DFT results

crystal & symmetry & case & theory & calculated bandgap energy [eV] \\
\hline
Fr$_{2}$BaSrF$_{6}$ & #225 & +2% biaxial strain in the (111) plane, other dimensions held & HISS & 8.30 \\
Ba2ScAuO6 & Fm-3m & - & HSE06 & 2.94 \\